Simulation summary

Task: estimate the r2SCAN meta-GGA result for the Co-Al compound Co5Al [P-62m, #189].
Answer: mean atomic volume 11.1 Å3/atom

Task: estimate the r2SCAN meta-GGA result for the W-Rh compound WRh8 [I4/mmm, #139].
Answer: mean atomic volume 13.9 Å3/atom

Task: estimate the HSE06 hybrid DFT result for ordered AlSb0.875P0.125 [F-43m, #216].
Answer: mean atomic volume 28.1 Å3/atom

Q: What does r²SCAN+rVV10 give for the yttrium phosphide YP5 [P21/m, #11]?
A: The mean atomic volume is 20.2 Å3/atom.